DFT results

Calculations on a sheet of 1T-PtSe₂ (No. 164) (layer count 1) with PBE yield an electron affinity (EA) of 4.2 eV. With PBE, we obtain for Cl replacing O (6-fold site) in NbKO₃ (No. 99) (1 out of 24) an energy of substitution of 2.4 eV. Calculations on PdSi(001) surface (No. 129) (15.1 Å thin film) with LDA (remark: doubtful) yield a density of states within about 0.2 eV of the Fermi energy of 0.220 states/eV per atom. With r2SCAN+D3(BJ), we obtain for a neutral S vacancy (site 2 of 3) in Hf2Sn2S3Se5 (Pm) (24-atom cell) an average nearest-neighbor outward relaxation at the defect site of 0.077 Å and a largest atomic shift in the host crystal of 0.450 Å. Calculations on the neutral F interstitial in GeSi₃ (No. 160) (32-atom supercell, Si-rich conditions) with PET-MAD-S 1.6 (machine-learned potential) yield an energy of formation of -1.9 eV. Calculations on a sheet of Bi2Te2Se (R-3m) (1 layer) with MACE-MPA-0 (machine-learned potential) (remark: doubtful: it includes the strain energy of another functional's geometry) yield an E_f of -0.3 eV/atom. Calculations on Al₂GaInN₄(112̄0) surface (No. 156) (4.9 Å thin film) with HSE06@PBE yield an electron affinity (EA) of 4.1 eV. Calculations on ZnCdTe₂(112̄0) surface (No. 156) (4.5 Å thin film) with HSE06 yield an ionization potential of 6.1 eV. With EAM (force field), we obtain for W₄Ti(100) surface (No. 12) (12.8 Å thin film) a γ_surf of 3.2 J/m2. Calculations on CrB-type NiZr(001) surface (6.1 Å thin film) with PBE yield a γ_surf of 1.9 J/m2. With r2SCAN, we obtain for a neutral Ta vacancy defect in NbTaO₅ (No. 11) (28-atom supercell, elemental reference states) (remark: doubtful: it includes the strain energy of another functional's geometry) an energy of formation of 18.5 eV. With PBE, we obtain for SnSi₃O₈ (No. 10) a mean atomic volume of 9 Å³ per atom.